compound	space group	theory	result
Mo2Te3Se	P-6m2	r2SCAN+rVV10	electrons per atom (filled shells, Se 4p) 4.2; band centre from the valence band top (filled shells, Se 4p) -3.69 eV
orthorhombic Al6Fe5Mn	Cmmm	r²SCAN	electrons per atom (filled shells, Mn 3d) 5.9; band centre from the Fermi level (filled shells, Mn 3d) -2.39 eV; electrons per atom (filled shells, Fe 3d) 6.8; band centre from the Fermi level (filled shells, Fe 3d) -2.71 eV; electrons per atom (filled shells, Al 3p) 2.5; band centre from the Fermi level (filled shells, Al 3p) -4.08 eV
La3Pd3Ge	Imm2	r²SCAN	electrons per atom (filled shells, Ge 4s) 1.4; band centre from the Fermi level (filled shells, Ge 4s) -8.46 eV; electrons per atom (filled shells, Ge 4p) 2.9; band centre from the Fermi level (filled shells, Ge 4p) -2.30 eV
B2 LuMg	Pm-3m	r²SCAN	electrons per atom (filled shells, Lu 5d) 2.5; band centre from the Fermi level (filled shells, Lu 5d) -1.29 eV; electrons per atom (filled shells, Lu 4f) 14; band centre from the Fermi level (filled shells, Lu 4f) -5.36 eV
Ca3ScZr2As6	C2/m	r²SCAN	electrons per atom (filled shells, Sc 3d) 1.7; electrons per atom (filled shells, Zr 4d) 2.8; electrons per atom (filled shells, As 4s) 1.7; band centre from the Fermi level (filled shells, As 4s) -10.01 eV; electrons per atom (filled shells, As 4p) 4.3; band centre from the Fermi level (filled shells, As 4p) -1.89 eV
tetragonal Bi2CoTi4	I4/mcm	r²SCAN	electrons per atom (filled shells, Ti 3d) 2.9; band centre from the Fermi level (filled shells, Ti 3d) -1.57 eV; electrons per atom (filled shells, Co 3d) 7.8; band centre from the Fermi level (filled shells, Co 3d) -2.34 eV; electrons per atom (filled shells, Bi 6s) 1.7; band centre from the Fermi level (filled shells, Bi 6s) -11.33 eV
monoclinic ordered Cs3AuI0.5Cl1.5	C2/m	r2SCAN+rVV10	electrons per atom (filled shells, Cl 3p) 5.8; band centre from the valence band top (filled shells, Cl 3p) -1.79 eV
tetragonal Zn3Pt4La2Ge	P-4m2	r²SCAN	electrons per atom (filled shells, La 5d) 2.2; band centre from the Fermi level (filled shells, La 5d) -2.89 eV; electrons per atom (filled shells, La 4f) 0.2; band centre from the Fermi level (filled shells, La 4f) -2.17 eV; electrons per atom (filled shells, Pt 5d) 9.2; band centre from the Fermi level (filled shells, Pt 5d) -3.37 eV
Ba3TeO6	P21/c	r²SCAN	electrons per atom (filled shells, Ba 5p) 5.9; band centre from the valence band top (filled shells, Ba 5p) -10.73 eV; electrons per atom (filled shells, Te 5s) 0.7; band centre from the valence band top (filled shells, Te 5s) -8.43 eV; electrons per atom (filled shells, Te 5p) 1.2; band centre from the valence band top (filled shells, Te 5p) -4.40 eV
tetragonal Zn2MgLa2	P4/mbm	r²SCAN	electrons per atom (filled shells, La 5d) 2.8; band centre from the Fermi level (filled shells, La 5d) -1.39 eV; electrons per atom (filled shells, La 4f) 0.1; band centre from the Fermi level (filled shells, La 4f) -0.88 eV; electrons per atom (filled shells, Zn 3d) 9.9; band centre from the Fermi level (filled shells, Zn 3d) -7.27 eV
orthorhombic AgCaSi2	Cmcm	r²SCAN	electrons per atom (filled shells, Ag 4d) 9.8; band centre from the Fermi level (filled shells, Ag 4d) -5.54 eV; electrons per atom (filled shells, Si 3p) 3.4; band centre from the Fermi level (filled shells, Si 3p) -3.38 eV
triclinic C16H19NO	P-1	r2SCAN+rVV10	electrons per atom (filled shells, N 2p) 3.8; band centre from the valence band top (filled shells, N 2p) -6.04 eV
RbAg2BrCl2	P21/m	r2SCAN+rVV10	electrons per atom (filled shells, Cl 3p) 5.7; band centre from the valence band top (filled shells, Cl 3p) -1.79 eV
tetragonal SnGa3Pt4Y2	P-4m2	r²SCAN	electrons per atom (filled shells, Y 4d) 1.9; band centre from the Fermi level (filled shells, Y 4d) -2.76 eV; electrons per atom (filled shells, Pt 5d) 9.0; band centre from the Fermi level (filled shells, Pt 5d) -3.81 eV; electrons per atom (filled shells, Ga 4s) 1.2; band centre from the Fermi level (filled shells, Ga 4s) -7.17 eV
orthorhombic In3Sr4Ge	Pmm2	r²SCAN	electrons per atom (filled shells, Ge 4p) 3.7; band centre from the Fermi level (filled shells, Ge 4p) -1.46 eV
monoclinic K2CAsPO7	P21/m	r²SCAN	electrons per atom (filled shells, As 4p) 1.7; band centre from the valence band top (filled shells, As 4p) -4.51 eV; electrons per atom (filled shells, P 3p) 1.1; band centre from the valence band top (filled shells, P 3p) -5.02 eV; electrons per atom (filled shells, O 2p) 4.9; band centre from the valence band top (filled shells, O 2p) -3.09 eV